DFT results

When a Ga atom (bonded to 4 O; 3.33 Å from the defect) at an O vacancy (charge 0; the missing O was bonded to 3 In and 1 Zn; nearest metals Zn at 1.7 Å, In at 1.8 Å, In at 2.6 Å, In at 3.1 Å and In at 3.3 Å) in non-crystalline InGaZnO₄ formed by cooling at 3 kelvin per picosecond is calculated with HSE06 on r2SCAN geometries (remark: such values missed their lab check; a learned potential made the glass), the C_Q (e²qQ/h) of ⁷¹Ga is 9.0 MHz.

When the hydrogen-fluorine pair (Hᵢ–Fᵢ) in α-quartz SiO₂ (P3₂21) (net spin 1 μB at charge +1 and 0 μB at charge 0, in a metastable form at charge +1) is calculated with DD-r2SCAN, the offset ΔQ of the potential energy curve minima for charge states +1 and 0 is 3.21 amu^½ Å and the maximum atomic displacement between charge states +1 and 0 is 0.26 Å.